First-principles data

Formula  Space group  Method  Magnetic moment [μB/atom]
C15 Laves phase BaPd2  Fd-3m  r2SCAN+rVV10  0.00